crystal & space group & system & method & remark & energy of substitution [eV] \\
\hline
ordered W$_{0.5}$Mo$_{0.5}$S$_{0.5}$Te$_{1.5}$ & P3m1 & Se incorporated on the Te sublattice (SeTe) (site 1 of 3), substituted fraction x = 1/12 & rev-vdW-DF2 & - & -0.67 \\
MgAg & P4/mmm & Cd incorporated on the Ag sublattice (CdAg), biaxial ε$_{∥}$ = +1.5% on (001), doping level 1/16 & DFT (PBE) & - & 0.30 \\
CsCl-type FeRh & - & Ir incorporated on the Rh sublattice (IrRh), substituted fraction x = 1/16 & DFT (PBEsol) & - & 0.16 \\
Sc$_{2}$InN$_{3}$ & P$\bar{3}$m1 & Si incorporated on the In sublattice (SiIn), +3% biaxial strain in the (0001) plane (cubic {111}), 1 in 4 substituted & revPBE & doubtful: it includes the strain energy of another functional's geometry & 0.05 \\
Sn$_{5}$Ge$_{2}$Si$_{5}$ & Pmm2 & Ga incorporated on the Si sublattice (GaSi) (site 4 of 5), substituted fraction x = 1/10 & vdW-DF-cx & doubtful: it includes the strain energy of another functional's geometry & -0.14 \\
FeTe & Cmme & In incorporated on the Fe sublattice (InFe), biaxial ε$_{∥}$ = -2.4% on (001), doping level 1/16 & MACE-MPA-0 (machine-learned potential) & doubtful: it includes the strain energy of another functional's geometry & 1.11 \\
GaB$_{5}$P$_{3}$As$_{3}$ & P3m1 & Ge incorporated on the B sublattice (GeB) (site 3 of 5), substituted fraction x = 1/15 & MACE-MPA-0 (machine-learned potential) & - & 1.58 \\
Ge$_{4}$Si$_{3}$ & Cm & Ga incorporated on the Ge sublattice (GaGe) (site 4 of 8), substituted fraction x = 1/24 & PET-MAD-S 1.6 (machine-learned potential) & - & 0.08 \\
C15 ZrMo$_{2}$ & - & Ti incorporated on the Zr sublattice (TiZr), substituted fraction x = 1/8 & DFT (r2SCAN) & doubtful: it includes the strain energy of another functional's geometry & 0.51 \\
SrAl$_{2}$Si$_{2}$ & P$\bar{3}$m1 & Pb incorporated on the Al sublattice (PbAl), substituted fraction x = 1/12 & DFT (PBE) & doubtful: it includes the strain energy of another functional's geometry & 1.37 \\
ordered In$_{0.5}$Ga$_{0.25}$Al$_{0.25}$N & I$\bar{4}$ & Cd incorporated on the Ga sublattice (CdGa), substituted fraction x = 1/4 & PBE+D3(BJ) & doubtful: it includes the strain energy of another functional's geometry & 3.54 \\
PtHg4 & Im-3m & Ni substituting for Pt, 1 in 5 & DFT (r2SCAN) & doubtful: it includes the strain energy of another functional's geometry & 0.72 \\
TaSe2 & P63/mmc & As substituting for Se, 1 in 16 & PET-MAD-S 1.6 (machine-learned potential) & doubtful: it includes the strain energy of another functional's geometry & 1.49 \\
ordered MoSSe$_{0.5}$Te$_{0.5}$ & P3m1 & As incorporated on the Se sublattice (AsSe) (site 1 of 2), substituted fraction x = 1/6 & DFT (LDA) & doubtful: it includes the strain energy of another functional's geometry & 1.21 \\
ordered InTe$_{0.5}$Se$_{0.5}$ & P1 & S incorporated on the Se sublattice (SSe) (site 3 of 4), substituted fraction x = 1/8 & PBE+D3(BJ) & - & -0.17 \\
Ge$_{7}$Si$_{5}$ & P1 & As incorporated on the Ge sublattice (AsGe) (next to 3 Ge and 1 Si), substituted fraction x = 1/21 & DFT (LDA) & doubtful: it includes the strain energy of another functional's geometry & 0.61 \\
Nb & Im$\bar{3}$m & substitutional Li (LiNb), substituted fraction x = 1/32 & DFT (LDA) & - & 1.33 \\
ordered Hg$_{0.25}$Zn$_{0.75}$S$_{0.5}$Te$_{0.5}$ & P3m1 & I incorporated on the Te sublattice (ITe) (site 1 of 4), substituted fraction x = 1/12 & DFT (LDA) & doubtful: it includes the strain energy of another functional's geometry & 0.24 \\
Ag$_{3}$AsS$_{4}$ & P$\bar{4}$3m & Ge incorporated on the As sublattice (GeAs), substituted fraction x = 1/4 & DFT (LDA) & doubtful: it includes the strain energy of another functional's geometry & -1.19 \\
willemite-II Si3N4 & I-43d & Bi substituting for Si, 1 in 12 & LAK & - & 7.49 \\
ordered W$_{0.5}$Mo$_{0.5}$STe & P$\bar{6}$m2 & Bi incorporated on the Te sublattice (BiTe), substituted fraction x = 1/8 & DFT (LDA) & doubtful: it includes the strain energy of another functional's geometry & 1.06 \\
ordered PbS$_{0.75}$Se$_{0.25}$ & P4/mmm & P incorporated on the S sublattice (PS) (site 1 of 2), substituted fraction x = 1/12 & MACE-MPA-0 (machine-learned potential) & - & 1.69 \\
calcite-type MgCO$_{3}$ & - & N incorporated on the O sublattice (NO), substituted fraction x = 1/18 & vdW-DF-cx & doubtful: it includes the strain energy of another functional's geometry & 4.32 \\
ZrOsP & P31m & S incorporated on the P sublattice (SP) (next to 6 Os and 3 Zr), substituted fraction x = 1/9 & MACE-MPA-0 (machine-learned potential) & - & 0.74 \\